DFT results

Pb4Bi3(10-10) surface in P6_3/m, no. 176 by r²SCAN+rVV10 -> γ_surf 0.44 J/m²
half-Heusler MnAuSn(110) surface by r2SCAN meta-GGA -> γ_surf 1.05 J/m²
Ge3SiS8 in Cc, (11-2) surface by r²SCAN+rVV10 (remark: may be polar) -> γ_surf 0.55 J/m²
SbOF (antimony(III) oxyfluoride) in P2_1/c, no. 14, (100) facet by r²SCAN+rVV10 -> γ_surf 0.22 J/m²
Ga2GeS(102) surface in I-42d, no. 122 by r2SCAN meta-GGA -> γ_surf 0.72 J/m²
Li3Pt4Al(100) surface in Im-3m, no. 229 by r2SCAN meta-GGA -> γ_surf 1.77 J/m²
KNi2CoO6(001) surface in Cmcm, no. 63, spin polarisation off by r²SCAN+U (remark: may be polar) -> γ_surf 1.06 J/m²
Re4Os4Ge13 in C2/c, (21-1) surface by r2SCAN meta-GGA -> γ_surf 1.69 J/m²
HfZrCu(120) surface in Fmmm, no. 69 by r2SCAN meta-GGA -> γ_surf 1.89 J/m²
TaNb6Al(100) surface in Pmm2, no. 25 by r2SCAN meta-GGA -> γ_surf 2.39 J/m²
Pd5GaAs(001) surface in P4/mmm, no. 123 by r2SCAN meta-GGA -> γ_surf 1.53 J/m²
RbBa2Bi2O7(001) surface in I4/mmm, no. 139 by r2SCAN meta-GGA -> γ_surf 0.48 J/m²
ordered Sn0.25Ge0.75O2(001) surface in Immm, no. 71 by r2SCAN meta-GGA -> γ_surf 1.13 J/m²
Cu5Ga3Al2Se9S(001) surface in C2, no. 5 by r2SCAN meta-GGA -> γ_surf 0.63 J/m²
SrBi2O6(2-1-12) surface in P-31m, no. 162 by r²SCAN+rVV10 (remark: may be polar) -> γ_surf 0.99 J/m²
ordered Hf0.5Ti2.5Te(111) surface in P-4m2, no. 115 by r²SCAN+rVV10 -> γ_surf 1.49 J/m²